- monoclinic ZrO2 (space group P21/c), interstitial H next to interstitial H, charge +1, spin 1/2, about C1 symmetry, nucleus: Zr with 7 O at 2.05 to 2.29 Å, 3.32 Å from the atom with the most spin: HSE06 (remark: hardly checked against measurements for such a metal; this charge is never the stable one; the orbital term is left out, and may be large; the isotropic part lacks core polarization) axial ⁹¹Zr hyperfine coupling b (A∥ = a + 2b) -1.38 MHz
- ordered Hf₀.₅Zr₀.₅O₂ (space group No. 7), H interstitial defect paired with a F substitutional on O (Hᵢ–F_O), polar orthorhombic phase, Hf and Zr in alternate (001) planes, charge -1, spin 1/2, on the O site with 1 Hf and 2 Zr at a mean 2.11 Å, about C1 symmetry, nucleus: Zr with 6 O at 2.12 to 2.48 Å, 1 F at 2.15 Å and 1 H at 2.16 Å, with the most spin: r²SCAN on HSE06 geometries (remark: hardly checked against measurements for such a metal; this charge is never the stable one; the orbital term is left out, and may be large; the isotropic part lacks core polarization; in a test radical the isotropic part was over 25% off the all-electron value) axial ⁹¹Zr hyperfine coupling b (A∥ = a + 2b) -10.4 MHz